DFT results

formula; space group; system; theory; remark; result
diamond-cubic Ge; Fd-3m; vacancy of Ge next to interstitial F, at the measured lattice, charge -2, spin 1/2, about C1 symmetry, nucleus: Ge with 4 Ge at 2.45 to 2.46 Å, 2.46 Å from the atom with the most spin; PBEsol on HSE06 geometries; "probably depends on the cell's size; sensitive to the k-mesh"; N↑ − N↓ in the atom's Voronoi cell 0.033 electrons
C2H2 adsorbed on the α-cristobalite SiO2 (101) surface (4.9 single silanols nm⁻²); -; coverage 0.61 per nm², reacted: C2H3O (with OH from the surface, on Si); ωB97M-V//r2SCAN+rVV10; "the same calculation in r2SCAN+rVV10 missed its lab check; other products may be lower"; energy of reactive adsorption from the gas phase, negative for exothermic adsorption -0.58 eV